Calculated properties

compound & symmetry & theory & bulk modulus K [GPa] \\
\hline
tetragonal Ba$_{24}$NiSn$_{7}$O$_{40}$ & I$\bar{4}$ & r2SCAN meta-GGA & 46 \\